First-principles data

HSE06-D3(BJ)//r2SCAN+rVV10 run on otherwise H-covered Si(001)-2×1, reaction Cl* + H* → HCl(g) (recombinative desorption) at the two atoms of one dimer (Si-Cl and C-H), 2.36 nm² cell (remark: not checked against measurements) finished: reaction energy (to the separated products) = 3.29 eV, reaction energy (to the adsorbed products, before desorption) = 2.84 eV, desorption energy of the gaseous product = 0.44 eV
r2SCAN meta-GGA run on amorphous oxide with a metal composition of In:Ga:Zn = 4:1:1, O atom (bonded to 2 In, 1 Ga and 1 Zn; 3.65 Å from the defect) at an O vacancy holding one H (charge -1; as H on metal; the missing O was bonded to 3 In and 1 Ga; nearest metals In at 2.2 Å, In at 2.2 Å, Ga at 2.6 Å, In at 2.9 Å and In at 3.0 Å) (remark: such values missed their lab check; a learned potential made the glass; metals trap two of the electrons, and in HSE06 such forms are almost never as stable as charge +1; includes a lasting rearrangement of the glass) finished: quadrupole coupling C_Q of ¹⁷O = 1.80 MHz, field-gradient asymmetry η = 0.82
r2SCAN meta-GGA run on InGaZnO₄ (amorphous), O atom (bonded to 3 In and 1 Ga; 3.54 Å from the defect) at interstitial H (charge +1; as a hydroxyl; nearest metals Zn at 2.3 Å, Zn at 2.4 Å, Zn at 2.5 Å, In at 2.5 Å and In at 2.7 Å) (remark: not checked against measurements; a learned potential made the glass; without the cell's charged background, about 0.2 eV higher per unit of positive charge; with the core hole its sign may differ) finished: initial-state O 1s binding-energy shift (relative to its element's mean in the defect-free film) = -0.14 eV, initial-state O 1s binding-energy shift (relative to the same atom without the defect) = -0.01 eV
rev-vdW-DF2 run on reaction Si2H6* → SiH3SiH2* + H* on Si-terminated CoSi2(111) precovered with 6.3 CH2CHCH2 per nm², simulation cell of 1.12 nm² in the surface plane (remark: not checked against measurements; the surface itself rearranges; the layer rearranges into a higher form than its reference, and a lower one may exist; the search may have missed a lower arrangement of the layer) finished: reaction energy (each species adsorbed separately) = 0.83 eV
CCSD(T)//PBE0-D3(BJ) run on gas-phase reaction S(NEt2)2 → S(NHEt)(NEt2) + C2H4 (remark: not checked against measurements) finished: activation enthalpy at 298 K (one step) = 276.4 kJ/mol
HSE06//r2SCAN+rVV10 run on β-Si₃N₄(0001) with 6.0 OH and 6.0 NH per nm², after replacing 6.0 OH per nm² by F, removal of one surface atom as SiF4(g), lateral cell area of 1.50 nm² (remark: not checked against measurements; an upper bound; the starting surface has a lower form) finished: removal energy (at the easiest site found, with any ligands taken from the surface) = 8.25 eV
r2SCAN+rVV10 run on rutile-structured TiO₂ with Ti-site co-substitution of 1 Ca and 2 Ta per 16-f.u. supercell, most stable ordering identified (P1), optimized at zero stress, undistorted rutile axes labeled so that a ≤ b (remark: not checked against measurements; the rutile cell can't hold a distortion that may lower it; functionals disagree on how polar it is; undoped rutile TiO2 comes out much too soft; includes local shifts around the defects) finished: mean polar displacement of Ti along a = 0.027 Å, mean polar displacement of Ti along b = 0.025 Å, mean polar displacement of Ti along c = 0.029 Å
LAK on r2SCAN geometries run on Ga₂O₃ (amorphous), O atom (bonded to 3 Ga; 2.65 Å from the defect) at an O vacancy (charge 0; the missing O was bonded to 3 Ga; nearest metals Ga at 1.5 Å, Ga at 1.6 Å, Ga at 2.5 Å, Ga at 3.3 Å and Ga at 3.3 Å) (remark: such values missed their lab check; a learned potential made the glass; the sign means little, as η is near 1) finished: quadrupole coupling C_Q of ¹⁷O = -4.58 MHz
HSE06+rVV10 on r2SCAN+rVV10 geometries run on Ga single atom on pristine GaS monolayer, free-standing (remark: not checked against measurements) finished: barrier to pass through the sheet from where it lands = 1.77 eV
transition-state theory with Eckart tunneling on r2SCAN-D4//ωB97X-D3(BJ) run on the gas-phase ligand exchange IrF6 + SiCl4 → IrClF5 + SiCl3F (remark: not checked against measurements; strong spin-orbit coupling is left out) finished: log10 of the rate constant in cm³ molecule⁻¹ s⁻¹ (100 °C, high-pressure limit) = -30.9, log10 of the rate constant in cm³ molecule⁻¹ s⁻¹ (200 °C, high-pressure limit) = -27.0, log10 of the rate constant in cm³ molecule⁻¹ s⁻¹ (300 °C, high-pressure limit) = -24.5, log10 of the rate constant in cm³ molecule⁻¹ s⁻¹ (400 °C, high-pressure limit) = -22.8
r2SCAN+rVV10 run on polar o-Hf₀.₅Zr₀.₅O₂ with 6.25% of the cations replaced by La and 1.56% of the O sites left vacant as compensation, (111)-oriented film at -1% epitaxial strain, biaxial, one Hf₁₅Zr₁₅La₂O₆₃ special quasirandom structure, uniform switching through the t-phase (remark: not checked against measurements; the tetragonal structure is distorted) finished: switching barrier = 67.7 meV per formula unit, energy of the reversed state relative to the start, with the dopants left in place = 49.6 meV per formula unit, spontaneous polarization (half the charge switched along c) = 48.7 μC/cm², spontaneous polarization (normal to the film) = 28.6 μC/cm²
r2SCAN ΔSCF on r2SCAN+rVV10 geometries run on bare (100) face of TiN, N atom (bonded to 2 C and Zr, and to Ti of the surface; N-C 1.46 Å, N-Zr 2.20 Å, N-surface Ti 2.27 Å) of intact adsorbed ZrCp(NMe2)3, coverage 0.86 × 10¹⁴ cm⁻² (remark: not checked against measurements) finished: core-level N 1s binding-energy shift (relative to N bonded to 2 C and Zr in gaseous ZrCp(NMe2)3, after adding the adsorbate-free surface's work function) = -0.90 eV, initial-state part of the N 1s shift (relative to N bonded to 2 C and Zr in gaseous ZrCp(NMe2)3, after adding the adsorbate-free surface's work function) = 1.06 eV, final-state (screening) part of the N 1s shift (relative to N bonded to 2 C and Zr in gaseous ZrCp(NMe2)3, after adding the adsorbate-free surface's work function) = -1.96 eV
DFT (PBEsol) run on w-GaN:Sc with Sc at 50% of cation sites, (0001) growth plane, +2% biaxial strain, disorder represented by a single quasi-random Ga₂₄Sc₂₄N₄₈ supercell (remark: not checked against measurements) finished: longitudinal sound speed along c at open circuit = 6.45 km/s
r2SCAN+rVV10 run on pseudomorphic Pd film on Nb(100) (remark: this method missed its lab check on wetting; this method wrongly makes the bulk metal magnetic) finished: energy per atom to add monolayer 1 from the unstrained bulk metal (negative if it wets) = -1.16 eV, energy per atom to add monolayer 2 from the unstrained bulk metal = -0.21 eV, energy per atom to add monolayer 3 from the unstrained bulk metal = 0.18 eV, change in surface energy from the first monolayer, against the bulk metal = -1.72 J/m²
r2SCAN+rVV10//rev-vdW-DF2 run on H atom transfer from adsorbed CH₂NH to the Al-terminated Al₃Ti(110) surface, leaving CHNH* (remark: the same calculation in rev-vdW-DF2 missed its lab check) finished: activation barrier from the adsorbed reactant = 0.64 eV, energy of the transition state relative to the gas-phase reactant = -1.03 eV
CCSD(T)//ωB97X-D3(BJ) run on reaction of SiCl(CH₃)₃ with SiH₄ to form CH₃Si(CH₃)₂SiH₃ and HCl in the gas phase (remark: not checked against measurements) finished: reaction enthalpy at 298 K = 117.8 kJ/mol
transition-state theory on rev-vdW-DF2//r2SCAN+rVV10 run on Si(100)-(2×1), with one H on each dimer atom, reaction MoOF4 → MoOF3* + F* (opening one of the surface's Si-Si bonds), 1.18 nm² cell, gas at 10 Pa (remark: this method missed its lab check on sticking probabilities; a lower path may exist; a spin crossing wasn't calculated; a structure isn't fully relaxed; an electron probably moves on adsorption; with estimated vibrations) finished: log10 of the rate constant of the reaction from the adsorbed state in s⁻¹ (250 °C) = 0.8
transition-state theory on HSE06-D3(BJ)//r2SCAN+rVV10 run on noncrystalline SiO₂ surface with 4.1 OH per 100 Å², etch step (*O)2Si(OH)2 + H3PO4(g) → (*O)Si(OH)2(OPO(OH)2) + *OH (H3PO4 breaking the Si-O back bond; once the site has reacted with 1 H2O), scission of the 1.63 Å bond at the Si with starting Si-O bonds of 1.61, 1.63, 1.63 and 1.63 Å, in-plane cell area 1.45 nm² (remark: r2SCAN+rVV10 missed its lab check on barriers; a higher saddle may lie on the way; one patch of a glass that a learned potential made; one site of one small amorphous model; the surface is metastable, as it has a lower form) finished: log10 of the rate of crossing the barrier in s⁻¹ (from the gas at 1 Torr, per free site, 600 °C) = 0.4, log10 of the rate constant of crossing the barrier in s⁻¹ (from the adsorbed state, 25 °C) = -7.4, log10 of the rate constant of crossing the barrier in s⁻¹ (from the adsorbed state, 250 °C) = 1.1, log10 of the rate constant of crossing the barrier in s⁻¹ (from the adsorbed state, 600 °C) = 5.6
ωB97M(2)//PBE0-D3(BJ) run on gas-phase reaction Ti(OEt)4 → TiH(OEt)3 + MeCHO (remark: not checked against measurements) finished: reaction enthalpy at 298 K = 208.8 kJ/mol
r2SCAN meta-GGA run on RuAl (Pm3̄m), freestanding 2.95-nm-thick (110)-oriented thin film, slab of 14 atomic layers, ordered F adlayer (7.9 atoms/nm²) on the top surface, 300 K, transport along [11̄0] (remark: not checked against measurements; magnetic here, unlike the bulk, perhaps spuriously; functionals differ widely on its moments) finished: ballistic conductance per width = 32.3 G₀/nm, ballistic conductance per cross-sectional area = 0.848 ×10¹⁵ S/m², ratio to the bulk's ballistic conductance per area = 0.623, ratio to the bulk's conductivity (at the same constant relaxation time) = 0.490, share of the ballistic conductance in the majority spin channel = 48 %, ratio to the clean film's ballistic conductance (along the same crystal direction) = 0.919
r2SCAN+rVV10 with spin–orbit coupling run on substitutional Se on the S site in freestanding 1T-HfS₂ monolayer (remark: such values missed their lab check) finished: transition level above valence band (+2/0) = -0.61 eV, transition level below conduction band (+2/0) = 2.18 eV, transition level relative to the vacuum level (+2/0) = -7.25 eV
r2SCAN meta-GGA run on MoSi₂ (C11b), (112)[11̄0] symmetric tilt GB, Ta on Mo site, replacing the most tightly squeezed molybdenum atom, one solute atom for every 0.82 nm² (remark: not checked against measurements) finished: segregation energy from a substitutional site in bulk MoSi2 (negative if bound) = -0.02 eV
transition-state theory on r2SCAN+rVV10 run on Mo adatom at a close-packed step on Mo(110) with Ta at alternate step-edge sites (remark: this method missed its lab check on barriers; the slab's magnetism may be an artefact; the added element's arrangement is assumed) finished: rate per path of hopping on the terrace (25 °C) = 1.6 s⁻¹, rate per path of hopping on the terrace (100 °C) = 430 s⁻¹, rate per path of hopping on the terrace (250 °C) = 260000 s⁻¹, rate per path of hopping on the terrace (400 °C) = 9e+06 s⁻¹
HSE06 hybrid DFT run on m-HfO₂, point defect Te_O, O sublattice position coordinated by 4 Hf atoms, mean separation 2.20 Å, total spin magnetization 0 μB (charge state +4), 1 μB (charge state +3) (remark: it has rearranged away from the named sites; one charge is never the lowest (negative U); an unsure charge correction; such energies were too low in their lab check) finished: vertical emission energy if radiative (electron capture at charge +4) = 1.37 eV, vertical photoionization energy (electron release from charge +3) = 4.38 eV